crystal	system	method	remark	result
amorphous In-Ga-Zn-O (In:Ga:Zn = 1:3:2)	Ga atom (with a share of the trapped electrons; neighbours O at 1.89, 1.89 and 1.94 Å; nearest metal Ga at 2.39 Å; 2.52 Å from the defect) at an O vacancy (charge 0; the missing O was bonded to 3 Ga; nearest metals Ga at 1.6 Å, Ga at 2.5 Å, Zn at 2.6 Å, Ga at 2.6 Å and Ga at 3.3 Å)	HSE06 on r2SCAN geometries	such values missed their lab check; a learned potential made the glass	nuclear quadrupole coupling constant C_Q of ⁷¹Ga -25.4 MHz; asymmetry η_Q of the quadrupole coupling tensor 0.38
uncovered InAs(110)	band of the As-Si stretch of Si bonded to As and three C (one mode per cell) at the reacting site after the step SiMe3(NMe2) → SiMe3* + NMe2*, cell area 1.6 nm²	rev-vdW-DF2	the product may have lower forms	harm. freq. 328 cm-1